Simulation summary

| Formula | Space group | System | Method | Result |
|---|---|---|---|---|
| Sc4Ir2Zn | R-3m, #166 | recoil-free γ-ray resonance absorption by iridium-193 | r2SCAN meta-GGA | isomer shift (IS) at the Ir site relative to Ir metal 2.43 mm/s |
| PuTe2Se | Cmcm, #63 | - | r2SCAN+rVV10 | average volume per atom 28.3 Å^3/atom |
| Tl3Cu2Br7 | I4/mmm | - | r2SCAN+rVV10 | NN Cu–Br separation 2.50 Å; NN Tl–Br separation 3.23 Å |
| C30H18F12N6P2RhS6 | C2/m, #12 | - | r2SCAN+rVV10 | mean atoms-in-molecules (AIM) basin volume for F 15.1 Å^3 |